First-principles data

We ran OFR2 on tetragonal Ta6Zn2AlIn3 in I4mm and found that its average volume per atom is 17 Å³ per atom.
When HfZrS3Se in Pm (-2% uniaxial strain along [001]) is calculated with WC, the computed minimum direct band gap is 0.803 eV.
We ran PBEsol on monoclinic CdHg3F8 in Pm and found that its transverse elastic wave velocity in the polycrystal is 1.364 km/s and its Debye temperature from elastic constants is 195.5 K.
When Pt6AuMn in Fm-3m is calculated with r2SCAN (remark: not the ground state), the spin polarization ratio near the Fermi energy is -8.22 % and the maximum local spin moment is 4.322 μ_B.
When rhombohedral Na3VH6 in R-3 (fixed Na3CrH6 cell) is calculated with r2SCAN, the magnetic moment per atom is 0.2 μB per atom.
We ran PBEsol on tetragonal Hg2SnGeAs4 in I-42m and found that its density of electronic states g(E) within roughly 0.2 eV on either side of the Fermi level is 0.147 states/eV per atom.
We ran PBEsol on orthorhombic Zn3S2Te in Imm2 (remark: doubtful) and found that its average high-frequency dielectric constant is 7.209, its directionally averaged lattice thermal conductivity κL at 300 K is 15.39 W/m·K, its average κL at 300 K (isotopically pure) is 16.62 W/m·K and its zero-frequency electronic refractive index (directional average) is 2.685.
When orthorhombic In4SiGeS2Te4 in Amm2 (1.5 GPa) is calculated with OFR2, the computed bandgap energy is 0.0 eV.
When orthorhombic Sr2AgAuCu2Si4 in C222 is calculated with vdW-DF3-opt2, the density of electronic states g(E) within roughly 0.4 eV on either side of the Fermi level is 0.325 states/eV per atom.
When rhombohedral Ge9C in R3m (uniaxial strain ε = -0.8% along [0001]) is calculated with r2SCAN+rVV10, the density of electronic states g(E) within roughly 0.2 eV on either side of the Fermi level is 0.064 states/eV per atom, the total energy per atom referenced to zero strain is 0.728 meV/atom and the uniaxial stress σ (positive in tension) is -1.438 GPa.
When L12-ordered Ni3Co is calculated with LDA, the magnetic moment per atom is 0.9 μB per atom. As measured, Co0.25Ni0.75 (alloy, Fm-3m) has a saturation moment per atom of 0.89 μB.
When orthorhombic LaYMn2Os2P4 in C222 is calculated with SCAN, the computed bandgap energy is 0.0 eV.